Calculated properties

- amorphous Ga-Zn oxide (Ga:Zn = 2:1), O atom (bonded to 2 Ga and 1 Zn; 3.20 Å from the defect) at an O vacancy with one H 2.0 Å away (charge -1; as H on metal; the missing O was bonded to 2 Ga and 2 Zn; the metals nearest to the vacant site are Ga at 1.5 Å, Zn at 1.6 Å, Ga at 2.0 Å, Zn at 2.7 Å and Zn at 2.8 Å): HSE06 on r2SCAN geometries (remark: such values missed their lab check; a learned potential made the glass; metals trap two of the electrons) nuclear quadrupole coupling constant C_Q of ¹⁷O 5.52 MHz